DFT results

According to BEEF-vdW, Ru9Ni in P-6m2 has a formation energy of 0.0 eV/atom.
At the HSE06+D3(BJ) level, Se10 Sn3 V2 in C2/m, No. 12 (remark: doubtful: it includes the strain energy of another functional's geometry) shows a formation energy of -0.5 eV/atom.
According to DFT (LDA), B2 Co5 in C2/c, No. 15 (remark: doubtful: it includes the strain energy of another functional's geometry) has a formation energy of -0.3 eV/atom.
At the DFT-PBEsol level, C1 Mo3 N1 Ru1 in Imm2, No. 44 shows a formation energy of -0.1 eV/atom.
At the AM05 level, Bi2 Cu1 K1 O2 Se2 in P-4m2, No. 115 (remark: doubtful: it includes the strain energy of another functional's geometry) shows a formation energy of -0.6 eV/atom.
According to r²SCAN+SOC, As4 Rb4 Ti1 Zr1 in I222, No. 23 has a formation energy of -0.8 eV/atom.
According to MS2, Ba2Ni2Pd2Sb3 in I-4m2 (remark: doubtful: it includes the strain energy of another functional's geometry) has a formation energy of -0.5 eV/atom.
At the PET-OMat-S (machine-learned potential) level, Al5 Co2 Ir2 Ni1 in C2/m, No. 12 shows a formation energy of -0.7 eV/atom.
According to DFT (LDA), C7H10O5 in P1, No. 1 (remark: doubtful: it includes the strain energy of another functional's geometry) has a formation energy of -0.6 eV/atom.
According to r²SCAN-L, Se6 Sr1 W2 in C2/m, No. 12 has a formation energy of -0.7 eV/atom.
At the DFT-r2SCAN level, Mo1 Se8 Ti2 Zr1 in C2/m, No. 12 (remark: doubtful: it includes the strain energy of another functional's geometry) shows a formation energy of -1.1 eV/atom.
At the MACE-MPA-0 (machine-learned potential) level, Ge2 Pt1 Zr1 in P4/nmm, No. 129 shows a formation energy of -0.7 eV/atom.